Calculated properties

## bare Cu(111), reaction HBpin → B(pin)* + H* (HBpin = pinacolborane), 0.88 nm² cell, gas at 10 Pa
transition-state theory on rev-vdW-DF2//r2SCAN+rVV10 results
remark: this method missed its lab check on sticking probabilities
Arrhenius activation energy of the reaction from the adsorbed state (250 °C): 0.40 eV
log10 of the rate constant of the reaction from the adsorbed state in s⁻¹ (250 °C): 9.1
log10 of the reverse rate constant in s⁻¹ (250 °C): 9.3
log10 of the reaction probability per collision (250 °C): -3.7

## [In(C$_3$H$_4$N$_2$)(H$_2$O)$_5$]³⁺(aq) ⇌ [In(C$_3$H$_4$N$_2$)(OH)(H$_2$O)$_4$]²⁺(aq) + H⁺(aq), ligand, in any protonation state: pyrazole
ωB97M-V/SMD//B3LYP-D4 with 12 explicit outer waters results
remark: this method missed its lab check; the method's mean absolute error on like measurements is 1.6 log units; a structure keeps a stray imaginary mode
pKa at 25 °C: 1.7
standard Gibbs energy of reaction at 25 °C: 9.9 kJ/mol